{"compound": "diamond cubic Si", "space_group": "Fd-3m", "system": "Bi on Si's site next to Zn on Si's site, charge 0, spin 1/2, about Cs symmetry", "method": "hybrid DFT (HSE06)", "remark": "probably depends on the cell's size", "total spin population on the Bi atoms [electrons]": 0.01, "total spin population on the Si atoms [electrons]": 0.88, "total spin population on the Zn atoms [electrons]": 0.12}